I-covered Rh(111) at a coverage of 4.0 I atoms/nm², starting from the clean surface, lateral cell area of 0.75 nm²
functional: r2SCAN+rVV10
remark: from a provisional projection; r2SCAN+rVV10's magnetism here may be an artefact
mean I-Rh ICOHP (added I bonded to 3 Rh, in an fcc hollow): -1.79 eV
mean I-Rh bond order ICOBI (added I bonded to 3 Rh, in an fcc hollow): 0.31